{"compound": "surface reaction SiHF2_ads → SiF2_ads + H_ads on single-crystal Rh(100)", "method": "rev-vdW-DF2", "remark": "this method missed its lab check; no saddle was found on the path", "energy of the proposed path's top above the adsorbed reactant [eV]": 0.00}
{"compound": "transfer of one hydrogen atom from CoH(PF3)4* to the surface, leaving Co(PF3)4*, on Co/Si-terminated CoSi(100) with Si preadsorbed at an areal density of 12.8 nm⁻²", "system": "1.56 nm² of surface per periodic cell", "method": "optB88-vdW//rev-vdW-DF2", "remark": "the same calculation in rev-vdW-DF2 missed its lab check on clean surfaces' barriers; no saddle was found on the path", "energy of the proposed path's top above the adsorbed reactant [eV]": 0.31, "energy of the proposed path's top above the separately adsorbed products [eV]": 1.35, "energy of the proposed path's top relative to the gas-phase reactant [eV]": -0.60}